First-principles data

Within r2SCAN+SOC, a CaLa2Te3(10-10) slab [P-3m1, trigonal] (film 3.9 angstroms in thickness) is found to have a near-Fermi-level density of states (DOS, window half-width ≈ 0.2 eV) of 1.112 states/eV per atom.

Within r²SCAN, a Nb8In(100) slab [I4/mmm, tetragonal] (film 14.7 angstroms in thickness) is found to have a near-Fermi-level density of states (DOS, window half-width ≈ 0.2 eV) of 1.089 states/eV per atom.

Within r²SCAN, CrCo2 [Cmcm] is found to have a near-Fermi-level density of states (DOS, window half-width ≈ 0.2 eV) of 1.068 states/eV per atom.

a FeCoPtNi(100) slab [I-4m2, tetragonal] (film 7.3 angstroms in thickness) was studied in HSE06 (remark: doubtful: the cells may be in different spin or electronic states, so their differences needn't come from the stated change), where its near-Fermi-level density of states (DOS, window half-width ≈ 0.2 eV) equals 0.317 states/eV per atom and its spin polarisation near the Fermi level equals -29.68 %.

Within r2SCAN+D3(BJ), In2Ga2BAs5 [R3m, rhombohedral] is found to have a near-Fermi-level density of states (DOS, window half-width ≈ 0.2 eV) of 0.030 states/eV per atom.

Within r2SCAN+rVV10, a Sc2SeS(11-20) slab [R3m, rhombohedral] (film 7.3 angstroms in thickness) is found to have a near-Fermi-level density of states (DOS, window half-width ≈ 0.2 eV) of 0.650 states/eV per atom.

RhNi4 [I4/mmm] was studied in r²SCAN, where its near-Fermi-level density of states (DOS, window half-width ≈ 0.2 eV) equals 1.142 states/eV per atom, its spin polarisation near the Fermi level equals -69.95 % and its highest spin moment of any atom equals 0.879 Bohr magnetons.

Within r²SCAN, a (001) film of PtCu4 (t ≈ 7 Å, outermost Cu atoms replaced with Co) is found to have a near-Fermi-level density of states (DOS, window half-width ≈ 0.2 eV) of 0.639 states/eV per atom, a spin polarisation near the Fermi level of -50.37 % and a highest spin moment of any atom of 2.108 Bohr magnetons.

Rh2CoAl [Fm-3m] was studied in HSE06, where its near-Fermi-level density of states (DOS, window half-width ≈ 0.2 eV) equals 0.288 states/eV per atom, its spin polarisation near the Fermi level equals 9.14 % and its highest spin moment of any atom equals 2.359 Bohr magnetons.

a MgZr2Ir3(110) slab [P4/mmm, tetragonal] (film 9.3 angstroms in thickness) was studied in HSE06, where its near-Fermi-level density of states (DOS, window half-width ≈ 0.2 eV) equals 0.271 states/eV per atom.

Within rev-vdW-DF2, a (110) film of PdSn (about 10 Å thick, with Si for the outermost Sn) is found to have a near-Fermi-level density of states (DOS, window half-width ≈ 0.2 eV) of 0.341 states/eV per atom.

Within LDA, a Mo5Ag(100) slab [P2/m, monoclinic] (film 10.7 angstroms in thickness) is found to have a near-Fermi-level density of states (DOS, window half-width ≈ 0.2 eV) of 0.795 states/eV per atom.

Within r²SCAN, a Pt7Ag5(100) slab [P2/m, monoclinic] (film 17.8 angstroms in thickness) is found to have a near-Fermi-level density of states (DOS, window half-width ≈ 0.2 eV) of 0.826 states/eV per atom.

A (11-20) film of Ba2MgAu6Al (~10 Å thick, indexed on the ordered crystal's axes, outermost Au replaced by Cu) was studied in r²SCAN, where its near-Fermi-level density of states (DOS, window half-width ≈ 0.2 eV) equals 0.423 states/eV per atom.

a Ni3Sn2Sb(110) slab [Cmcm, orthorhombic] (film 11.8 angstroms in thickness) was studied in HSE06, where its near-Fermi-level density of states (DOS, window half-width ≈ 0.2 eV) equals 0.398 states/eV per atom.

Fe2CoNi3 [P-3m1, trigonal] was studied in HSEsol, where its near-Fermi-level density of states (DOS, window half-width ≈ 0.2 eV) equals 0.641 states/eV per atom, its spin polarisation near the Fermi level equals -68.69 % and its highest spin moment of any atom equals 3.101 Bohr magnetons.

a Sr2Sc2Bi2S(100) slab [I4/mmm, tetragonal] (film 9.7 angstroms in thickness) was studied in PBEsol, where its near-Fermi-level density of states (DOS, window half-width ≈ 0.2 eV) equals 1.081 states/eV per atom.

The (100) surface of LaNiGa3 [I-4m2] (4.2 Å film) was studied in HSE06, where its near-Fermi-level density of states (DOS, window half-width ≈ 0.2 eV) equals 0.468 states/eV per atom.

Within HSE06, a Rb4Hg2O(110) slab [C2/m, monoclinic] (film 12.4 angstroms in thickness) is found to have a near-Fermi-level density of states (DOS, window half-width ≈ 0.2 eV) of 0.381 states/eV per atom.

SrRhZn [P4/nmm] was studied in PBEsol, where its near-Fermi-level density of states (DOS, window half-width ≈ 0.2 eV) equals 0.466 states/eV per atom, its G_VRH equals 22.12 GPa, its modulus of elasticity (Hill average) equals 55.63 GPa, its elastic constant C11 equals 105.2 GPa, its elastic constant C12 equals 25.53 GPa and its elastic constant C13 equals 20.76 GPa.

an Au2Cu3(0001) slab [R-3m, rhombohedral] (film 14.3 angstroms in thickness) was studied in r2SCAN+rVV10, where its near-Fermi-level density of states (DOS, window half-width ≈ 0.2 eV) equals 0.303 states/eV per atom.

PdCuZnAl [P4mm, tetragonal] was studied in LDA, where its near-Fermi-level density of states (DOS, window half-width ≈ 0.2 eV) equals 0.279 states/eV per atom and its average band velocity magnitude at E_F equals 10.50 10⁵ m/s.

Within HSE06, a Zr5Ru4Ni(110) slab [P4/mmm, tetragonal] (film 4.5 angstroms in thickness) (remark: doubtful) is found to have a near-Fermi-level density of states (DOS, window half-width ≈ 0.2 eV) of 0.486 states/eV per atom.

a LaPt2SnP(110) slab [P4/nmm, tetragonal] (film 6.7 angstroms in thickness) was studied in HISS (remark: doubtful), where its near-Fermi-level density of states (DOS, window half-width ≈ 0.2 eV) equals 0.329 states/eV per atom.

Within HSE06, a (100) film of BaIn3Bi (t ≈ 7 Å, outermost In atoms replaced with Al) (remark: doubtful) is found to have a near-Fermi-level density of states (DOS, window half-width ≈ 0.2 eV) of 0.665 states/eV per atom.

a Zr2Sn(001) slab [I4/mmm, tetragonal] (film 14.3 angstroms in thickness) was studied in r²SCAN, where its near-Fermi-level density of states (DOS, window half-width ≈ 0.2 eV) equals 1.505 states/eV per atom.

Within HSE06, Ca3Mg3In2 [P-62m, hexagonal] is found to have a near-Fermi-level density of states (DOS, window half-width ≈ 0.2 eV) of 0.404 states/eV per atom.

Within PBEsol, an YbPtSb(110) slab [F-43m, cubic] (film 11.5 angstroms in thickness) is found to have a near-Fermi-level density of states (DOS, window half-width ≈ 0.2 eV) of 5.565 states/eV per atom.

Within PBEsol, a Pt4GaSn(101) slab [P4/mmm, tetragonal] (film 10.2 angstroms in thickness) is found to have a near-Fermi-level density of states (DOS, window half-width ≈ 0.2 eV) of 0.340 states/eV per atom.

Within BEEF-vdW, a (010) film of La3Bi7 (about 13 Å thick, with Sb for the outermost Bi) is found to have a near-Fermi-level density of states (DOS, window half-width ≈ 0.2 eV) of 0.525 states/eV per atom.

a Hf2Zr2TiN5(110) slab [I4mm, tetragonal] (film 9.0 angstroms in thickness) was studied in r2SCAN+SOC, where its near-Fermi-level density of states (DOS, window half-width ≈ 0.2 eV) equals 0.414 states/eV per atom.

The (001) surface of Ti2Au [I4/mmm] (16.7 Å film) was studied in r²SCAN, where its near-Fermi-level density of states (DOS, window half-width ≈ 0.2 eV) equals 1.145 states/eV per atom.